With r²SCAN+rVV10, we obtain for LiH [Fm-3m] (remark: or more) an energy separation to the next conduction band at the CBM of 5.00 eV, a minimum energy separation to the next conduction band for states near the CBM of 5.00 eV, a VB1–VB2 splitting at the VBM of 3.00 eV and a smallest separation ΔE_min to the next band for near-edge hole states of 3.00 eV. Calculations on Ge2SeS [R3m] with r²SCAN yield an energy separation to the next conduction band at the CBM of 0.72 eV, a smallest separation ΔE_min to the next band for near-edge hole states of 2.57 eV, a hole effective mass in the lightest direction of 0.10 m0, a m_h* along the heaviest direction of 0.21 m0, a splitting between the spin-up and spin-down valence band maxima of 0.00 eV and a VB1–VB2 splitting at the VBM of 2.67 eV. Calculations on InZn2OF5 [Cmmm] with r²SCAN+rVV10 yield an energy separation to the next conduction band at the CBM of 2.85 eV, a smallest separation ΔE_min to the next band for near-edge hole states of 0.75 eV, a hole effective mass in the lightest direction of 1.93 m0, a splitting between the spin-up and spin-down valence band maxima of 0.00 eV and a VB1–VB2 splitting at the VBM of 1.02 eV.